[DD-r2SCAN + one-dimensional multiphonon theory with HSE06 coupling] rutile (TiO2), Re_Ti, total spin moment of 2 μB in the +1 charge state and 3 μB in the 0 charge state, with a metastable structure in the +1 charge state (remark: the carrier changes its orbital on the way; depends on the cell's size; from an extrapolated curve; other routes probably dominate; such values missed their lab check badly, and real capture can be far faster): σn(T = 300 K) for direct multiphonon capture of an electron at a defect of charge +1 = 7.6e-18 cm²
[HSE06 + one-dimensional multiphonon theory] GaAs, Pd_Ga, net magnetization 2 μB (q = -1), 1 μB (q = -2) (remark: the spin is unsure; from an extrapolated curve; such values missed their lab check badly, and real capture can be far faster): σn(T = 300 K) for direct multiphonon capture of an electron at a defect of charge -1 = 5.8e-17 cm², σn(T = 150 K) for direct multiphonon capture of an electron at a defect of charge -1 = 2.9e-17 cm², σn(T = 450 K) for direct multiphonon capture of an electron at a defect of charge -1 = 6.9e-17 cm², Cn (300 K, direct multiphonon capture, defect charge q = -1 before capture) = 2.8e-09 cm³/s, activation energy of the electron capture cross-section near 300 K, charge state -1 = 0.02 eV
[HSE06 + one-dimensional multiphonon theory] InGaZnO4 [P2/m], Hf_In-V_Ga complex, cations ordered, In site, first shell of 6 O with mean distance 2.19 Å, m_tot = 1 μB at q = -1 and 0 μB at q = -2 (remark: the carrier changes its orbital on the way; depends on where the coupling is taken; such values missed their lab check badly, and real capture can be far faster): σn(T = 300 K) for direct multiphonon capture of an electron at a defect of charge -1 = 1.3e-17 cm², σn(T = 150 K) for direct multiphonon capture of an electron at a defect of charge -1 = 3.6e-18 cm², σn(T = 450 K) for direct multiphonon capture of an electron at a defect of charge -1 = 2.1e-17 cm², Cn (300 K, direct multiphonon capture, defect charge q = -1 before capture) = 3e-10 cm³/s, activation energy of the electron capture cross-section near 300 K, charge state -1 = 0.04 eV
[HSE06 + one-dimensional multiphonon theory] 4H-SiC [P63mc], P_Si-V_Si complex, h and k Si sites, moment 3 μB for q = 0 and 2 μB for q = -1, metastable structure for q = -1 (remark: the spin is unsure; from an extrapolated curve; other routes probably dominate; such values missed their lab check badly, and real capture can be far faster): σn(T = 300 K) for direct multiphonon capture of an electron at a defect of charge 0 = 4.8e-21 cm², σn(T = 150 K) for direct multiphonon capture of an electron at a defect of charge 0 = 4.3e-21 cm², σn(T = 450 K) for direct multiphonon capture of an electron at a defect of charge 0 = 8.3e-21 cm², Cn (300 K, direct multiphonon capture, defect charge q = 0 before capture) = 9.4e-14 cm³/s, activation energy of the electron capture cross-section near 300 K, charge state 0 = 0.02 eV
[HISS + one-dimensional multiphonon theory with HSE06 coupling] wurtzite ZnO [P63mc], Se on O's site, net spin 1 μB at charge +1 and 0 μB at charge 0 (remark: from an extrapolated curve; such values missed their lab check badly, and real capture can be far faster): σp(T = 300 K) for direct multiphonon capture of a hole at a defect of charge 0 = 6.6e-15 cm²
[r2SCAN + one-dimensional multiphonon theory with HSE06 coupling] monoclinic HfO2, Y_Hf-H_i complex, total spin moment of 1 μB in the -1 charge state and 0 μB in the -2 charge state, with a metastable structure in the -1 charge state (remark: one charge is never the lowest (negative U); the pair isn't bound at some charges; the host also self-traps holes; from an extrapolated curve; other routes probably dominate; near or past the s-wave limit, so it only shows fast capture; depends on where the coupling is taken; such values missed their lab check badly, and real capture can be far faster): σp(T = 300 K) for direct multiphonon capture of a hole at a defect of charge -2 = 8.9e-14 cm²
[DD-r2SCAN + one-dimensional multiphonon theory with HSE06 coupling] HfZrO4 [Pc], Rh on Hf's site, net spin 0 μB at charge -3 and 1 μB at charge -4, in a metastable form at charge -3 (remark: it has rearranged away from the named sites; a lower electronic state was found; one charge is never the lowest (negative U); the repulsion is overstated; such values missed their lab check badly, and real capture can be far faster): σn(T = 300 K) for direct multiphonon capture of an electron at a defect of charge -3 = 2e-20 cm²
[HISS + one-dimensional multiphonon theory with HSE06 coupling] beta-Si3N4 [P63/m], C_Si-Ge_Si complex, total spin moment of 0 μB in the 0 charge state and 1 μB in the -1 charge state, with a metastable structure in the 0 charge state (remark: from an extrapolated curve; such values missed their lab check badly, and real capture can be far faster): σn(T = 300 K) for direct multiphonon capture of an electron at a defect of charge 0 = 2.1e-15 cm²